When the band of the O-H stretch of hydrogen-bonded OH bonded to Si (the highest in wavenumber of 3 such; one mode per cell) at the reacting site after the step O-H* + Si(nPr)(OMe)3 → O-Si(OMe)3* + C3H8 on α-cristobalite SiO2(101) slab bearing 4.9 single silanols (≡Si-OH) per square nanometer of surface (1.6 nm² cell) is calculated with DFT (PBEsol) (remark: such values missed their lab check in r2SCAN+rVV10; the product may have lower forms), the vibrational frequency in the harmonic approximation is 3379 cm^-1.
When Al on Hf's site in HfO2 in Pca21 (net spin 1 μB at charge 0 and 0 μB at charge -1) is calculated with DD-r2SCAN (remark: the same atoms are lower as another defect), the generalized coordinate change ΔQ, charge states 0/-1 is 3.58 amu^½ Å and the max. atomic displacement, 0/-1 is 0.21 Å.
When the reaction N-H* + AlCl3 → N-AlCl2* + HCl (first ligand exchange) on TiN(111), with a full layer of NH in the places of the next N (0.93 nm² cell) is calculated with transition-state theory on r2SCAN+rVV10 (remark: this method missed its lab check on barriers; the products lie above the transition state), the base-10 logarithm of the rate constant (s⁻¹) at 100 °C, with the adsorbed state as the initial state is 1.4, the base-10 logarithm of the rate constant (s⁻¹) at 200 °C, with the adsorbed state as the initial state is 3.8, the base-10 logarithm of the rate constant (s⁻¹) at 300 °C, with the adsorbed state as the initial state is 5.3 and the base-10 logarithm of the rate constant (s⁻¹) at 400 °C, with the adsorbed state as the initial state is 6.4.
We ran TASK on r2SCAN geometries on InGaZnO4 (R3m) with [Hf_In] = 4.9×10²⁰ cm⁻³ (4% of all In sites) (crystal with Ga and Zn in separate layers, periodic array of neutral dopants, at the undoped r2SCAN lattice, site symmetry 3m, no spin-orbit coupling) (remark: not checked against measurements; another form is close in energy, and other methods may prefer it) and found that its mean position above E_v of the Hf d level in the conduction band is 5.74 eV, its lower edge of the resonant Hf d level in the CB with respect to the VBM is 5.49 eV, its energy above the valence band edge of the top of the Hf d level in the conduction band is 6.21 eV, its fractional occupation of the Hf d level in the conduction band is 0.0 % and its proportion of the hafnium d level in the conduction band residing on hafnium is 36 %.